Calculated properties

compound & case & theory & remark & stable charge state q at E$_F$ = E$_V$ (amorphous In$_3$GaZn$_2$O$_8$) [e] & charge state of lowest formation energy at the conduction band minimum of amorphous In$_3$GaZn$_2$O$_8$ [e] \\
\hline
extra O atom at an interstitial site near the amorphous Al$_2$O$_3$/amorphous In$_3$GaZn$_2$O$_8$ interface & 3.6 Å into the amorphous Al2O3 from interface 1, bonded to 1 Al + 1 In + 1 O at charge +1, bonded to 3 Al at charge -2 & HISS & one site in one model; shallow levels aren't counted; its depth differs with its charge & 1 & -2 \\
extra F atom at an interstitial site near the amorphous HfO$_2$/amorphous In$_3$GaZn$_2$O$_8$ interface & distance to interface 2 = 0.6 Å, in a-HfO$_2$, CN(Hf) = 1 at q = +1, CN(Hf) = 2 at q = -1 & r²SCAN & one site in one model; shallow levels aren't counted; includes a wider rearrangement of the stack & 1 & -1 \\